DFT-r2SCAN run on CuFe4Mo (F-43m, #216) finished: bulk modulus K = 174 GPa
DFT-r2SCAN run on WMo2 (Cmcm) finished: unscreened plasma frequency = 7.79 eV, rms electron group velocity at EF = 8.68 ×10⁵ m/s, ρ0 × λ = 7.43 ×10⁻¹⁶ Ω m², ωp,min = 7.66 eV, max. plasma freq. = 7.97 eV, ρλ product along the best axis = 6.83 ×10⁻¹⁶ Ω m²